First-principles data

At the DFT (PBEsol) level, Fe₂AlB₂ (iron aluminum boride) (Cmmm) shows an average current spin polarisation with electron–phonon scattering alone of 81 %, a largest phonon-limited transport spin polarisation along any direction of 84 %, a magnitude of the mean phonon-limited current spin polarization of 81 % and a smallest principal value of the phonon-limited resistivity tensor at 300 K of 26.48 μΩ·cm.
According to DFT (PBEsol), Mn₅B₆ (manganese boride) (Cmmm) has an average current spin polarisation with electron–phonon scattering alone of 10 %, a largest phonon-limited transport spin polarisation along any direction of 28 %, a magnitude of the mean phonon-limited current spin polarization of 10 % and a smallest principal value of the phonon-limited resistivity tensor at 300 K of 31.59 μΩ·cm.
At the DFT (PBEsol) level, intermetallic ThFe₅ (P6/mmm) shows an average current spin polarisation with electron–phonon scattering alone of 2 %, a largest phonon-limited transport spin polarisation along any direction of 5 %, a magnitude of the mean phonon-limited current spin polarization of 2 % and a smallest principal value of the phonon-limited resistivity tensor at 300 K of 25.76 μΩ·cm.
According to DFT (PBEsol), intermetallic Gd₂Co₂Al (Immm) has an average current spin polarisation with electron–phonon scattering alone of -8 %, a largest phonon-limited transport spin polarisation along any direction of 20 %, a magnitude of the mean phonon-limited current spin polarization of 8 % and a smallest principal value of the phonon-limited resistivity tensor at 300 K of 39.89 μΩ·cm.
At the DFT (PBEsol) level, intermetallic Co₅Ni₇ (Cmmm) shows an average current spin polarisation with electron–phonon scattering alone of 93 %, a largest phonon-limited transport spin polarisation along any direction of 96 %, a magnitude of the mean phonon-limited current spin polarization of 93 % and a smallest principal value of the phonon-limited resistivity tensor at 300 K of 1.95 μΩ·cm.
According to DFT (PBEsol), intermetallic MnCo₇ (Fm3̄m) has an average current spin polarisation with electron–phonon scattering alone of 37 %, a largest phonon-limited transport spin polarisation along any direction of 37 %, a magnitude of the mean phonon-limited current spin polarization of 37 % and a smallest principal value of the phonon-limited resistivity tensor at 300 K of 22.88 μΩ·cm.
According to DFT (PBEsol), orthorhombic triiron boride has an average current spin polarisation with electron–phonon scattering alone of 46 %, a largest phonon-limited transport spin polarisation along any direction of 64 %, a magnitude of the mean phonon-limited current spin polarization of 46 % and a smallest principal value of the phonon-limited resistivity tensor at 300 K of 88.46 μΩ·cm.
According to DFT (PBEsol), intermetallic Fe₂Pd (Fd3̄m) has an average current spin polarisation with electron–phonon scattering alone of 69 %, a largest phonon-limited transport spin polarisation along any direction of 69 %, a magnitude of the mean phonon-limited current spin polarization of 69 % and a smallest principal value of the phonon-limited resistivity tensor at 300 K of 9.67 μΩ·cm.
At the DFT (PBEsol) level, intermetallic MnFe₁₄Ga (Cmmm) shows an average current spin polarisation with electron–phonon scattering alone of 24 %, a largest phonon-limited transport spin polarisation along any direction of 27 %, a magnitude of the mean phonon-limited current spin polarization of 24 % and a smallest principal value of the phonon-limited resistivity tensor at 300 K of 23.89 μΩ·cm.
At the DFT (PBEsol) level, GdTaSi (gadolinium tantalum silicide) (P4/nmm) shows an average current spin polarisation with electron–phonon scattering alone of 8 %, a largest phonon-limited transport spin polarisation along any direction of 72 %, a magnitude of the mean phonon-limited current spin polarization of 8 % and a smallest principal value of the phonon-limited resistivity tensor at 300 K of 14.11 μΩ·cm.
According to DFT (PBEsol), Co2Ir (Cm) has an average current spin polarisation with electron–phonon scattering alone of -26 %, a largest phonon-limited transport spin polarisation along any direction of 57 %, a magnitude of the mean phonon-limited current spin polarization of 26 % and a smallest principal value of the phonon-limited resistivity tensor at 300 K of 22.66 μΩ·cm.
According to DFT (PBEsol), intermetallic Fe₈Zn (I4/mmm) has an average current spin polarisation with electron–phonon scattering alone of 82 %, a largest phonon-limited transport spin polarisation along any direction of 84 %, a magnitude of the mean phonon-limited current spin polarization of 82 % and a smallest principal value of the phonon-limited resistivity tensor at 300 K of 17.65 μΩ·cm.
At the DFT (PBEsol) level, YFe₁₀Si₂ (yttrium iron silicide) (Immm) shows an average current spin polarisation with electron–phonon scattering alone of 48 %, a largest phonon-limited transport spin polarisation along any direction of 57 %, a magnitude of the mean phonon-limited current spin polarization of 48 % and a smallest principal value of the phonon-limited resistivity tensor at 300 K of 49.00 μΩ·cm.
At the DFT (PBEsol) level, Fe₆BP (C2) shows an average current spin polarisation with electron–phonon scattering alone of 79 %, a largest phonon-limited transport spin polarisation along any direction of 82 %, a magnitude of the mean phonon-limited current spin polarization of 79 % and a smallest principal value of the phonon-limited resistivity tensor at 300 K of 65.17 μΩ·cm.
At the DFT (PBEsol) level, intermetallic VFe₁₄Al (Cmmm) shows an average current spin polarisation with electron–phonon scattering alone of 31 %, a largest phonon-limited transport spin polarisation along any direction of 45 %, a magnitude of the mean phonon-limited current spin polarization of 31 % and a smallest principal value of the phonon-limited resistivity tensor at 300 K of 21.68 μΩ·cm.
According to DFT (PBEsol), intermetallic Co₅Cu (Amm2) has an average current spin polarisation with electron–phonon scattering alone of 93 %, a largest phonon-limited transport spin polarisation along any direction of 96 %, a magnitude of the mean phonon-limited current spin polarization of 93 % and a smallest principal value of the phonon-limited resistivity tensor at 300 K of 2.64 μΩ·cm.
According to DFT (PBEsol), CoSn-type iron monostannide has an average current spin polarisation with electron–phonon scattering alone of 24 %, a largest phonon-limited transport spin polarisation along any direction of 33 %, a magnitude of the mean phonon-limited current spin polarization of 24 % and a smallest principal value of the phonon-limited resistivity tensor at 300 K of 14.89 μΩ·cm.
At the DFT (PBEsol) level, bcc Fe (Im-3m) shows an average current spin polarisation with electron–phonon scattering alone of 21 %, a largest phonon-limited transport spin polarisation along any direction of 21 %, a magnitude of the mean phonon-limited current spin polarization of 21 % and a smallest principal value of the phonon-limited resistivity tensor at 300 K of 5.92 μΩ·cm.
At the DFT (PBEsol) level, Fe3Co7 (C2/m) shows an average current spin polarisation with electron–phonon scattering alone of 96 %, a largest phonon-limited transport spin polarisation along any direction of 96 %, a magnitude of the mean phonon-limited current spin polarization of 96 % and a smallest principal value of the phonon-limited resistivity tensor at 300 K of 3.28 μΩ·cm.
At the DFT (PBEsol) level, Fe₄CoSiB₂ (I4/mcm) shows an average current spin polarisation with electron–phonon scattering alone of 20 %, a largest phonon-limited transport spin polarisation along any direction of 46 %, a magnitude of the mean phonon-limited current spin polarization of 20 % and a smallest principal value of the phonon-limited resistivity tensor at 300 K of 68.20 μΩ·cm.